zinc-blende AlP (F-43m) by GGA-PBE → ν_H 0.262, Vickers hardness predicted by an empirical model 7.068 GPa, longitudinal sound velocity v_l (polycrystalline) 7.944 km/s, isotropic aggregate V_S 4.512 km/s, elastic-constant Debye temperature T_D 541.9 K; vs measured: microindentation hardness 5.5 GPa, Debye temperature 687 K (300 K)